First-principles data

* ordered Ag2ZnSiSe1.5S2.5 [P1], +3% uniaxial deformation along [100]: r2SCAN0 computed bandgap energy 3.41 eV
* ZnIr2Ba2 [Immm]: r2SCAN computed bandgap energy 0.00 eV